r²SCAN predicts that the (202̄1) surface plane of zirconium molybdenum phosphide ZrMoP [P6̄2m] has a surface energy of 2.35 J/m².
r²SCAN predicts that intermetallic LuRe₂(111) surface [Fd3̄m] (differently terminated) has a surface energy of 2.61 J/m².
r²SCAN gives the (101̄3) surface plane of magnesium nickel copper antimonide Mg₃Ni₂Cu₃Sb₃ [P3m1] (nonmagnetic calculation) a surface energy of 0.83 J/m².
r²SCAN predicts that the (131) surface plane of molybdenum rhenium boride MoReB [Fmmm] has a surface energy of 3.00 J/m².
r²SCAN gives the (011) surface plane of strontium titanium oxide Sr₂TiO₄ [P2₁/c] a surface energy of 0.84 J/m².
r²SCAN gives the (112) surface plane of yttrium gold silicide YAu₂Si₂ [I4/mmm] a surface energy of 1.05 J/m².
r²SCAN gives intermetallic ZrNbOs₂(110) surface [Fm3̄m] a surface energy of 1.91 J/m².
r²SCAN predicts that the (001) surface plane of manganese zinc nitride Mn₆Zn₂N [I4/mmm] has a surface energy of 1.45 J/m².
r²SCAN predicts that the (100) surface of Au3Al [Pm-3m] has a surface energy of 0.68 J/m².
r²SCAN gives intermetallic La₃Al(111) surface [Pm3̄m] a surface energy of 0.79 J/m².
r²SCAN predicts that intermetallic Zr₆AgAu(111) surface [Pm3̄] has a surface energy of 1.79 J/m².
r²SCAN predicts that B2 YPd(221) surface has a surface energy of 1.22 J/m².
r²SCAN predicts that intermetallic YCu₂Ga₂(001) surface [I4/mmm] has a surface energy of 1.48 J/m².
r²SCAN gives intermetallic Ti₃MoAl₂(112) surface [I4/mmm] a surface energy of 2.25 J/m².
r²SCAN gives the (112̄0) surface plane of hafnium molybdenum silicide HfMoSi [P6̄2m] a surface energy of 2.46 J/m².
r²SCAN gives the (111) surface of Y3Pb [Pm-3m] a surface energy of 0.90 J/m².
r²SCAN+rVV10 gives the (10-1) surface of Bi2OCl2F2 [C2/m] a surface energy of 0.27 J/m².
r²SCAN predicts that intermetallic NbV₂(111) surface [Fd3̄m] has a surface energy of 2.73 J/m².
r²SCAN predicts that the (111) surface plane of sodium copper telluride NaCuTe [P4/nmm] has a surface energy of 0.25 J/m².
r²SCAN predicts that intermetallic V₃Al(100) surface [Pm3̄m] has a surface energy of 2.30 J/m².
r²SCAN predicts that the (001) surface plane of magnesium ruthenium silicide MgRuSi [Pnma] has a surface energy of 1.60 J/m².
r²SCAN gives the (101̄0) surface plane of zirconium niobium phosphide ZrNbP [P6₃mc] a surface energy of 1.85 J/m².
r²SCAN gives the (10-11) surface of hcp Tc [P63/mmc] a surface energy of 2.98 J/m².
r²SCAN gives intermetallic NbMoIr₂(011) surface [Pmm2] a surface energy of 2.63 J/m².